Simulation summary

Crystal	Space group	Functional	Result
monoclinic AlGa₄Zn	C2/c, monoclinic	DFT (r2SCAN)	unscreened Drude plasma frequency ħω_p 7.89 eV; lowest unscreened intraband plasma energy over electric-field directions 6.89 eV; lowest bulk plasmon energy 13.83 eV; Q_LSP (−ε′/ε″) at 633 nm 1.7; solar energy absorption of an opaque layer 12 %; fraction of daylight transmitted by a 10-nm-thick film 9 %
tetragonal InRu₅Sc₄	P4/mmm, tetragonal	DFT (r2SCAN)	unscreened Drude plasma frequency ħω_p 5.73 eV; lowest unscreened intraband plasma energy over electric-field directions 3.90 eV; lowest bulk plasmon energy 11.70 eV; solar energy absorption of an opaque layer 40 %; fraction of daylight transmitted by a 10-nm-thick film 38 %; width of the hyperbolic region 0.00 eV